DFT results

When WS3 (space group P4/ncc) is calculated with PBE+D3(BJ), the calculated minimum direct band gap is 0.858 eV. When monoclinic Ga2O3(1 1 0) (9.0 Å slab) is calculated with PBE0@PBE (remark: doubtful: the cells may differ in a second way, such as a distortion that only some of them made, so their differences needn't come from the stated change), the calculated minimum direct band gap is 4.204 eV. Measurements on bulk Ga2O3 (β, C2/m) find a smallest direct gap of 4.9 eV (ARPES).